Simulation summary

Calculations on yuanjiangite (SnAu) (+1.2% biaxial strain in the (0001) plane) with r2SCAN yield a perpendicular strain ε$_{⊥}$ along the (0001) normal of -0.719 %.
Calculations on AuScO$_{2}$ (P6$_{3}$/mmc, No. 194) (-1% biaxial strain in the (0001) plane) with PBEsol yield a perpendicular strain ε$_{⊥}$ along the (0001) normal of 0.616 %.
With r2SCAN+D3(BJ), we obtain for Sn$_{2}$S$_{3}$Te (P$\bar{3}$m1, No. 164) (+0.5% biaxial strain in the (0001) plane) a perpendicular strain ε$_{⊥}$ along the (0001) normal of -0.469 %.
Calculations on Pb3Zn2Se5 (R3m) (-1% biaxial strain in the (0001) plane) with r2SCAN+rVV10 yield a perpendicular strain ε$_{⊥}$ along the (0001) normal of 1.004 %.
With r2SCAN+D3(BJ), we obtain for InGaSSe (P3m1) (+1.5% biaxial strain in the (0001) plane) a perpendicular strain ε$_{⊥}$ along the (0001) normal of -0.980 %.
With r2SCAN, we obtain for AlGaAsSb (R3m, No. 160) (-3% biaxial strain in the (0001) plane) a perpendicular strain ε$_{⊥}$ along the (0001) normal of 1.469 %.
Calculations on Sc$_{2}$GeSb$_{2}$Te$_{7}$ (P$\bar{3}$m1, No. 164) (+1% biaxial strain in the (0001) plane) with r2SCAN+rVV10 yield a perpendicular strain ε$_{⊥}$ along the (0001) normal of -0.762 %.
With HSE06, we obtain for ZnNa$_{4}$As$_{2}$ (R$\bar{3}$m, No. 166) (-2.4% biaxial strain in the (0001) plane) a perpendicular strain ε$_{⊥}$ along the (0001) normal of 0.745 %.
With r2SCAN, we obtain for NaGeCl$_{3}$ (R3c, No. 161) (+2.25% biaxial strain in the (0001) plane) (remark: doubtful: two programs disagree under PBEsol) a perpendicular strain ε$_{⊥}$ along the (0001) normal of -1.845 %.
Calculations on Al$_{3}$GaN$_{2}$P$_{2}$ (P3m1, No. 156) (+4.5% biaxial strain in the (0001) plane) with r2SCAN yield a perpendicular strain ε$_{⊥}$ along the (0001) normal of -3.011 %.
With r2SCAN, we obtain for GaIn$_{4}$P$_{2}$Sb$_{3}$ (R3m, No. 160) (-1% biaxial strain in the (0001) plane) a perpendicular strain ε$_{⊥}$ along the (0001) normal of 0.558 %.
Calculations on Al$_{2}$In$_{4}$AsSb$_{5}$ (P3m1, No. 156) (-2% biaxial strain in the (0001) plane) with r2SCAN yield a perpendicular strain ε$_{⊥}$ along the (0001) normal of 1.146 %.